Simulation summary

At the r²SCAN level, SrPdZn (space group P6̄m2, #187) shows an average volume per atom of 24.0 Å^3/atom.
At the r2SCAN+rVV10 level, C₆H₁₀ (space group P1̄, #2) shows an elastic constant C24 of 1.5 GPa, an elastic constant C25 of 0.1 GPa, an elastic constant C26 of -0.1 GPa, an elastic constant C34 of -0.4 GPa, an elastic constant C35 of -0.6 GPa and an elastic constant C36 of 0.4 GPa.
At the r2SCAN+rVV10 shifted to the HSE06 gap level, C₁₅H₁₂ClNO₅ (space group P1̄, #2) shows a long-wavelength index of refraction of 1.80, an ε_inf of 3.25, a RI at 589 nm of 1.87, a birefringence in the long-wavelength limit of 0.462, a Δn at 589 nm of 0.538 and an Abbe number of 15.
At the r²SCAN level, Ca2MgCu2 (space group Immm) shows an ε2 at 0.5 eV excluding the intraband (Drude) term of 72, an ε2 at 0.75 eV excluding the intraband (Drude) term of 42, an ε2 at 1 eV excluding the intraband (Drude) term of 29, an ε2 at 1.25 eV excluding the intraband (Drude) term of 17, an ε2 at 1.5 eV excluding the intraband (Drude) term of 12 and an ε2 at 2 eV excluding the intraband (Drude) term of 7.4.
At the r2SCAN+rVV10 level, C₁₈H₁₈O₅ (space group C2, #5) shows an average atomic basin volume of carbon from Bader analysis of 9.4 Å³, an average atomic basin volume of hydrogen from Bader analysis of 6.3 Å³ and an average atomic basin volume of oxygen from Bader analysis of 15.3 Å³.
According to r²SCAN, YRh₂B₂ (space group Fddd, #70) has an elastic constant C11 of 218 GPa, an elastic constant C12 of 146 GPa, an elastic constant C13 of 190 GPa, an elastic constant C22 of 301 GPa, an elastic constant C23 of 119 GPa and an elastic constant C33 of 235 GPa.
According to r2SCAN+rVV10, BaSnAs (space group P4/nmm, #129) has a width of the hyperbolic frequency range of 0.52 eV and an average interband contribution to Im(ε) in the 800–2500 nm range of 4.9.
According to r²SCAN, NbMoC (space group Fdd2, #43) has a formation energy from the elements of -0.37 eV per atom.